Simulation summary

Compound, System, Theory, Remark, Result
low-density non-crystalline InGaZnO₄ (mass density 4.75 g/cm³), "Zn atom (bonded to 4 O at 1.90 to 2.09 Å), quenched, defect-free, sample ID 2", r2SCAN, such values missed their lab check; a learned potential made the glass, ⁶⁷Zn C_Q 22.6 MHz; quadrupolar asymmetry 0.78
amorphous 2:1:1 indium-gallium-zinc oxide, "Zn atom (bonded to 4 O; 3.70 Å from the defect) at interstitial H (charge -1; as H on metal; nearest metals Ga at 1.6 Å, In at 2.1 Å, Ga at 2.9 Å, Ga at 3.3 Å and Ga at 3.7 Å)", HSE06 on r2SCAN geometries, such values missed their lab check; a learned potential made the glass; usually not the lowest form at this charge; includes a lasting rearrangement of the glass, ⁶⁷Zn C_Q -21.7 MHz
amorphous indium zinc oxide with an atomic In:Zn ratio of 1:3, "Zn atom (neighbours O at 1.89, 1.90, 2.11 and 2.26 Å; nearest metal Zn at 2.85 Å; 3.63 Å from the defect) at interstitial H (charge +1; as a hydroxyl; nearest metals Zn at 2.1 Å, Zn at 2.4 Å, In at 2.6 Å, In at 2.7 Å and Zn at 2.7 Å)", LAK on r2SCAN geometries, "such values missed their lab check; a learned potential made the glass; includes a lasting rearrangement of the glass; the sign means little, as η is near 1", ⁶⁷Zn C_Q 39.5 MHz; quadrupolar asymmetry 0.98